Mg2Au2Sn (P-3m1, No. 164) was studied in r2SCAN, where its color coordinate difference a* − b* equals -3.